TiZrPTe2, neutral Te vacancy (next to 3 Ti) in a sheet, 35-atom cell / DFT (PBEsol) / mean density of states in a window of roughly ±0.4 eV centred on EF: 0.482 states/eV per atom
Li2CdSiGe2 (R3m), Pb substituting for Li (site 2 of 2), 1 in 8 / DFT (PBE) / mean density of states in a window of roughly ±0.4 eV centred on EF: 0.277 states/eV per atom
hcp Co (P6_3/mmc, hexagonal), substitutional Ni dopant, 1 out of 36 / DFT (PBEsol) / mean density of states in a window of roughly ±0.4 eV centred on EF: 0.986 states/eV per atom / spin polarization P close to the Fermi level: -48.11 % / net μ_spin per cell: 56.29 μB / largest atomic spin magnetic moment: 1.607 μB
Ti8C5 (R-3m, rhombohedral) / DFT (r2SCAN) / mean density of states in a window of roughly ±0.4 eV centred on EF: 0.469 states/eV per atom
Ga2CO (P3m1), N substituting for C, 1 in 9 / DFT (PBEsol) / mean density of states in a window of roughly ±0.4 eV centred on EF: 0.073 states/eV per atom
α-Ti (P63/mmc) / DFT (PBE) / mean density of states in a window of roughly ±0.4 eV centred on EF: 1.255 states/eV per atom
TaMoS2Se2 (P3m1, trigonal), neutral Se vacancy (next to 3 Ta), supercell of 24 atoms / PBE+D3(BJ) (remark: doubtful) / mean density of states in a window of roughly ±0.4 eV centred on EF: 0.227 states/eV per atom
ordered Zr0.5Ti0.5AlSb (F222, orthorhombic) / LAK / mean density of states in a window of roughly ±0.4 eV centred on EF: 0.396 states/eV per atom
Fe5Co4Pd (P4/mmm, tetragonal), substitutional Ru on the Co site (8-fold site), Ru doping level: 25% / AM05 / mean density of states in a window of roughly ±0.4 eV centred on EF: 1.032 states/eV per atom / spin polarization P close to the Fermi level: -39.52 % / net μ_spin per cell: 17.79 μB / largest atomic spin magnetic moment: 2.825 μB
W3VO8 (Cm) / DFT (r2SCAN) / mean density of states in a window of roughly ±0.4 eV centred on EF: 0.325 states/eV per atom
MgSc2Ga2 (P4/mbm, tetragonal) / DFT (PBEsol) / mean density of states in a window of roughly ±0.4 eV centred on EF: 0.706 states/eV per atom
GaAlNAs (P3m1, trigonal), substitutional Mg on the Ga site (3-fold site), Mg doping level: 25% / DFT (LDA) (remark: doubtful) / mean density of states in a window of roughly ±0.4 eV centred on EF: 0.167 states/eV per atom
Cd2SO (P4/mmm, tetragonal) / DFT (LDA) (remark: doubtful) / mean density of states in a window of roughly ±0.4 eV centred on EF: 0.041 states/eV per atom
LiAg (I4_1/amd, tetragonal) / WC / mean density of states in a window of roughly ±0.4 eV centred on EF: 0.295 states/eV per atom / Drude plasma energy ħω_p averaged over directions: 6.878 eV / in-plane Drude plasma frequency: 6.298 eV / intraband plasma frequency ωp (E ∥ c): 7.912 eV / direction-averaged ρλ: 10.44 10⁻¹⁶ Ω m² / in-plane ρ0 × λ (⊥ c): 12.00 10⁻¹⁶ Ω m²
TaZrSe4 (C2/c, monoclinic), substitutional Al on the Zr site, Al doping level: 25% / rev-vdW-DF2 / mean density of states in a window of roughly ±0.4 eV centred on EF: 0.374 states/eV per atom
HfZr2N3 (P-3m1, trigonal) / TPSS / mean density of states in a window of roughly ±0.4 eV centred on EF: 0.305 states/eV per atom